Calculated properties

isolated W adatom on Ta(110) whose top layer contains Mg at a fraction of 1/4 by RPBE (remark: not checked against measurements; the adatom is metastable, as it's lower once it enters or rearranges the surface; the added element's arrangement is assumed) => barrier for exchange with a surface atom 0.844 eV
isolated W adatom on Cu(100) whose top layer contains Cr at a fraction of 1/4 by r2SCAN+rVV10 (remark: not checked against measurements; the adatom is metastable, as it's lower once it enters or rearranges the surface; functionals disagree on its spin; the added element's arrangement is assumed) => barrier for exchange with a surface atom 0.561 eV